Calculated properties

## gas-phase dissociation WCl5(NHtBu)⁻ → WCl5 + NHtBu⁻
ωB97M-V//ωB97X-D3(BJ) results
remark: not checked against measurements; far from the other functionals
energy change on dissociation at 0 K: 5.24 eV